Calculated properties

gaseous ReO2F, name: fluorodioxorhenium by ωB97M-V without VV10//ωB97X-D3(BJ) (remark: not checked against measurements) => mean static electronic polarizability 6.41 Å³